Simulation summary

[transition-state theory on HSE06-D3(BJ)//r2SCAN+rVV10] amorphous InGaZnO4 with 6.9 OH per nm², reaction O-H* + InCl3 → O-InCl2* + HCl (first ligand exchange), 1.16 nm² cell (remark: r2SCAN+rVV10 missed its lab check on barriers; a lower path may exist; a more strongly bound state lies off this path; one patch of a glass that a learned potential made; the gas binds more strongly elsewhere, from where a barrier would be higher; the products lie above the transition state): base-10 logarithm of the forward reaction rate constant (s⁻¹) from the adsorbed complex at 100 °C = -3.7, base-10 logarithm of the forward reaction rate constant (s⁻¹) from the adsorbed complex at 200 °C = 0.1
[PBEsol on rescaled r2SCAN geometries] NbSi2 in P6222, free-standing 1.13 nm thick (10-11) film, 29 atomic layers, both faces Si-terminated and cut 0.67 Å above the next Si layer, 300 K, current along [11-2-3] (remark: not checked against measurements; partly reconstructed from the ideal cut): conductance per unit width in the ballistic limit (Fermi energy shifted by -0.2 eV) = 3.08 G₀/nm, conductance per unit width in the ballistic limit (Fermi energy shifted by -0.1 eV) = 3.21 G₀/nm, conductance per unit width in the ballistic limit (Fermi energy shifted by +0.1 eV) = 3.92 G₀/nm, conductance per unit width in the ballistic limit (Fermi energy shifted by +0.2 eV) = 3.35 G₀/nm
[r2SCAN on HSE06 geometries] C in Fd-3m, Au on C's site, charge 0, spin 3/2, about Td symmetry, nucleus: C with 4 C at 1.54 to 1.56 Å, 2.96 Å from the atom with the most spin, mean of 12 alike: N↑ − N↓ in the atom's Voronoi cell = 0.018 electrons
[r2SCAN on r2SCAN+rVV10 geometries] clean Mo(110) surface, C atom (bonded to H, 2 C and Pt, and to Mo of the surface) of intact adsorbed Pt(MeCp)Me3, surface coverage 0.89 nm⁻² (remark: partly dissociated, with a bond stretched by over 18%): Bader effective charge of carbon in the ground state = -0.27 e, final-state Bader charge of C, including the core-hole charge = -1.10 e, increase in the adsorbate's Bader electron population with the core hole (an overestimate of the charge transfer) = 0.84
[DFT-r2SCAN] (N2)_i in amorphous In–Ga–Zn–O (In:Ga:Zn = 3:1:2), void-adjacent site where it sits as molecular N2 in charge state 0, neither N bonded to a metal, E_F at the CBM, relative to N2 gas (remark: a learned potential made the glass; not checked against measurements; without dispersion; one site in one model): E_f (q = 0) = -0.13 eV
[HISS] an O vacancy with added F near the interface of SiO2 on Si0.75Ge0.25(110) strained to Si, 0.3 Å into the amorphous SiO2 from interface 1 (remark: one site in one model; a metastable level in HSE06; the same calculation in HSE06 missed its lab check): +1/0 trap level above the Si0.75Ge0.25 valence band edge = 0.90 eV, 0/-1 trap level above the Si0.75Ge0.25 valence band edge = 1.01 eV
[r2SCAN on HSE06 geometries] cubic indium(III) oxide, hydrogen–carbon defect pair (H_{i}–C_{O}), charge 0, spin 1/2, about C1 symmetry, nucleus: In with 5 O at 2.14 to 2.26 Å and 1 C at 2.20 Å, 2.2 Å from the atom with the most spin (remark: this charge is never the stable one; the isotropic part lacks core polarization): indium-115 isotropic HFC constant = -91.2 MHz, ¹¹⁵In anisotropic HF coupling A_aniso (A∥ = A_iso + 2A_aniso) = 11.3 MHz
[rev-vdW-DF2 on r2SCAN+rVV10 geometries] amorphous SnO2, one He atom (remark: not checked against measurements; a learned potential made the glass): median over 5 cells of the minimum solution energy (relative to the free gas, negative if bound) = 0.33 eV
[r2SCAN+rVV10] hydroxylated β-Ga2O3(010), with 5.8 terminal OH and 5.8 bridging OH per nm², band of the antisymmetric Ga-O stretch of OH bonded to two Ga (mixed with the Ga-O stretch of OH bonded to Ga; 8 modes per cell), 1.4 nm² cell (remark: noisy force constants): Cartesian interatomic force constant along the bond = 10.2 eV/Å²
[B2GP-PLYP-D3(BJ)//ωB97X-D3(BJ)] the gas-phase dissociative ionization e⁻ + LaH(OiPr)2 → La(OiPr)2 + H⁺ + 2 e⁻ (remark: not checked against measurements): thermochemical threshold at 0 K = 16.22 eV
[RPBE//rev-vdW-DF2] reaction Ru(C2H5)Cp(CO)2* + O* → Ru(C2H4)Cp(CO)2* + OH* on Ru(0001) precovered with 7.5 O per nm², surface cell area 1.59 nm² (remark: an adsorbed state may be short-lived): activation energy relative to the separately adsorbed reactants = 2.30 eV
[DFT-r2SCAN] carbon interstitial close to the amorphous Al2O3/amorphous InGaZn4O7 interface, 5.5 Å into the amorphous Al2O3 from interface 2, bonded to 1 Al + 2 O at charge +2, Fermi level at the VBM of amorphous InGaZn4O7, against graphite (remark: one site in one model; not converged with the cell's size; not checked against measurements): E_f (q = +2) = -0.79 eV
[DFT-r2SCAN] Al7BN8 in Cm, no. 8, iridium replacing aluminum, chemically ordered alloy, 4b site, 4 N neighbors, mean bond length 1.90 Å (remark: this charge state isn't settled): distance between Ir and its nearest neighbor N in the 0 charge state = 2.08 angstrom, off-center distance of the Ir dopant, charge state 0 = 0.29 angstrom
[r2SCAN ΔSCF on r2SCAN+rVV10 geometries] hydroxylated α-cristobalite SiO2(101) (single silanols, 4.9 OH/nm²), C atom (bonded to H, 2 C and Al; one of 3 alike) of intact adsorbed Al(iPr)3, surface coverage 0.61 nm⁻² (remark: its lab check passed, but had no case like this): E_B(C 1s) (adsorbate-free surface E_vac = 0, calibrated to one experimental line) = 288.46 eV
[DD-RSH-CAM] rhombohedral BTO, rhodium replacing titanium: distance between Rh and its nearest neighbor O in the -1 charge state = 2.06 angstrom, off-center distance of the Rh dopant, charge state -1 = 0.15 angstrom, distance between Rh and its nearest neighbor O in the -2 charge state = 2.11 angstrom, off-center distance of the Rh dopant, charge state -2 = 0.15 angstrom, distance between Rh and its nearest neighbor O in the -3 charge state = 2.26 angstrom, off-center distance of the Rh dopant, charge state -3 = 0.15 angstrom
[r2SCAN on HSE06 geometries] β-silicon carbide, manganese replacing silicon, 3C polytype, charge +1, spin 1, about Td symmetry, nucleus: Mn with 4 C at 1.92 Å, part of the defect and with the most spin (remark: transition-metal guests' couplings missed their lab check; may be spin-contaminated; the orbital term is left out, and may be large): ⁵⁵Mn Fermi contact parameter = -27.5 MHz, ⁵⁵Mn anisotropic hyperfine coupling b (A∥ = a + 2b) = 0.00 MHz
[DFT-r2SCAN] amorphous In-Ga-Zn-O (In:Ga:Zn = 1:3:2), O atom (bonded to 1 In, 1 Ga and 2 Zn; 2.64 Å from the defect) at an O vacancy (charge +2; the missing O was bonded to 1 In, 2 Ga and 1 Zn; nearest metals In at 2.0 Å, Ga at 2.3 Å, Zn at 2.4 Å, Ga at 2.4 Å and In at 2.7 Å) (remark: not checked against measurements; a learned potential made the glass; includes a lasting rearrangement of the glass; without the cell's charged background, about 0.2 eV higher per unit of positive charge; with the core hole its sign may differ): initial-state contribution to the O 1s binding energy shift from the average over O atoms in the defect-free film = 0.09 eV, defect-induced initial-state shift in the O 1s binding energy of the same atom = 0.15 eV
[DFT-r2SCAN] wurtzite GaN in P63mc, B on Ga's site next to S on N's site, charge +1, Cs symmetry, local vibrational mode: the 6th highest of 8, in a phonon gap: modal KE fraction (N neighbour, 1.60 Å from defect B) = 0.30, fraction of the mode's kinetic energy localized on the defect's B atom = 0.21, fractional contribution to the mode's kinetic energy from the larger contributor of 2 nitrogen atoms 1.59 Å from the defect's boron = 0.13, KE(N)/KE(mode) for N at 1.59 Å from defect B (lower ratio of 2 such atoms) = 0.12, modal KE fraction (S neighbour, 2.09 Å from defect B) = 0.09, angle between the c axis and the displacement of the defect B atom = 53 degrees
[HSE06 on r2SCAN geometries] amorphous In-Zn oxide (In:Zn = 5:1), O atom (bonded to 4 In at 2.18 to 2.31 Å), defect-free, quenched sample 6 (remark: such values missed their lab check; a learned potential made the glass): NQCC C_Q for ¹⁷O = 1.96 MHz
[DFT-HSE06] regular In atom (as a self-trapping site) near the interface of amorphous HfO2 on amorphous In3GaZn2O8, 3.1 Å into the amorphous In3GaZn2O8 from interface 1, at a site bonded to 5 O, Fermi level at the VBM of amorphous In3GaZn2O8 (remark: one site in one model; not checked against measurements): formation energy of the 0 charge state from the as-built neutral site = 0.00 eV
[RPBE//rev-vdW-DF2] Cu–CH3CH(CH2)CH3 bond cleavage in Cu(CH3CH(CH2)CH3)*, giving Cu* and CH3CH(CH2)CH3*, on Al/Cu-terminated η2-CuAl(001) (axes b < c < a) (remark: this method puts whole depositions too far uphill): ΔE_rxn (species adsorbed separately) = 0.03 eV
[r2SCAN+rVV10 with HSE06 band edges] 2H-molybdenum diselenide, titanium interstitial defect, best-case growth conditions for incorporation, μ_Ti = -1.76 eV with the elemental standard state as zero (remark: a lower state may be missing; an unsure finite-size correction; not checked against measurements): defect formation energy of the +4 charge state for E_F at the valence band edge = 1.86 eV
[DD-PBE0 on HSE06 geometries] gallium phosphide, gallium-on-phosphorus antisite defect, charge +1, spin 3/2, about Td symmetry, nucleus: P with 4 Ga at 2.35 to 2.36 Å, 7.72 Å from the atom with the most spin, mean of 12 alike (remark: the ground state is unsure): N↑ − N↓ in the atom's Voronoi cell = 0.017 electrons
[B3LYP-D4/C-PCM] TS4 of Si-O bond breaking in Si(OH)2F-OSi(OH)3 (SiO2 cluster model) by H2O in water, 2 further explicit waters, in pure water, associative path; at this point: Si-O breaks: Si-O bond distance (bond to the leaving group) = 2.209 angstrom, imag. freq. (abs. value) = 124 cm⁻¹
[DFT-r2SCAN] amorphous gallium zinc oxide with an atomic Ga:Zn ratio of 5:1, Zn atom (bonded to 4 O; 3.20 Å from the defect) at an O vacancy holding two H (charge 0; as two H on metals; the missing O was bonded to 3 Ga; nearest metals Ga at 1.7 Å, Ga at 1.9 Å, Ga at 2.1 Å, Zn at 2.9 Å and Ga at 3.0 Å) (remark: not checked against measurements; a learned potential made the glass; with the core hole its sign may differ): initial-state contribution to the Zn 1s binding energy shift from the average over Zn atoms in the defect-free film = 0.12 eV, defect-induced initial-state shift in the Zn 1s binding energy of the same atom = 0.21 eV
[PBE0-D3(BJ) on r2SCAN+rVV10 geometries] borophosphosilicate glass (Si28B6P4O75, B:P:Si = 3:2:14), reaction Si-O + HBr → Si-Br + H-O of one molecule with one Si-O bond, for one representative 1.61 Å Si–O bond, attacked Si coordinated by 4 O, leaving O by 2 Si, Si–O–Si angle 150° (remark: not checked against measurements; the glass is a bond-switching model): initial-state energy (molecule next to the bond) referenced to the free gas and the bare glass = -0.37 eV
[ωB97X-D3(BJ)] gaseous V(NCO)4, name: tetrakis(isocyanato)vanadium: Hirshfeld charge of the vanadium atom = 0.66 e, Hirshfeld charge on each isocyanato ligand = -0.16 e, V Hirshfeld spin population = 0.85, Hirshfeld spin population on each isocyanato ligand = 0.04
[DFT-r2SCAN] ordered Mg0.5Zn0.5O in Pmc21, no. 26, tantalum replacing zinc, atomically ordered alloy: QTAIM charge of the Ta atom with the defect in the +3 charge state = 2.91 e, QTAIM charge of the Ta atom with the defect in the +1 charge state = 2.91 e
[HSE06 on r2SCAN geometries] amorphous indium gallium oxide with an atomic In:Ga ratio of 1:5, O atom (bonded to 3 Ga at 1.88 to 1.90 Å), undefected host, quenched structure no. 6 (remark: such values missed their lab check; a learned potential made the glass): NQCC C_Q for ¹⁷O = 6.08 MHz
[ωB97M-V/SMD//B3LYP-D4] reaction of SiF3-N(SiH3)2 (cluster model of silicon nitride) with H2O2 in water that cleaves the Si-N bond of the cluster while leaving the O-O bond of H2O2 intact, explicit solvation by 3 further H2O, 1 mol dm⁻³ etchant, by an associative mechanism (remark: this method missed its lab check; ωB97M-V's Si-N barriers are far below those from measured etch rates): in vacuo electronic energy contribution to the free energy of activation at 25 °C = 19.4 kJ/mol, solvation part of ΔG_act (continuum model, T = 25 °C) = -30.2 kJ/mol, zero-point energy contribution to the Gibbs free energy of activation at 25 °C = 7.0 kJ/mol, thermal enthalpy contribution to the Gibbs free energy of activation at 25 °C = -0.6 kJ/mol, −TΔS contribution to ΔG‡ at 25 °C = 54.2 kJ/mol
[rev-vdW-DF2] solid Pd(C8H5F3NO)2 (C8H5F3NO has SMILES [O-]C(=Cc1ccccn1)C(F)(F)F), molecular crystal, space group P-1, Z = 2 in the primitive cell (remark: this method missed its lab check on differences between like compounds; melting and decomposition are ignored; this method overstates metal-organics' vapor pressures, on average over tenfold; a very soft mode may overstate the entropy and pressure; this functional's sublimation energies depend on the pseudopotentials): decimal logarithm of the saturated vapour pressure in Pa at 25 °C = -6.9, decimal logarithm of the saturated vapour pressure in Pa at 150 °C = 0.5, decimal logarithm of the saturated vapour pressure in Pa at 200 °C = 2.4, decimal logarithm of the saturated vapour pressure in Pa at 250 °C = 3.8, sublimation temperature at 1 Torr vapor pressure = 466 K
[rev-vdW-DF2] AlH(CH3)2* dissociation into Al(CH3)2* and H* on Al-terminated Al3Ta(110) with 17.9 preadsorbed Ta atoms per nm², surface cell area 1.4 nm² (remark: this method missed its lab check on clean surfaces' barriers; it may split as it lands): activation barrier relative to the adsorbed reactant = 0.23 eV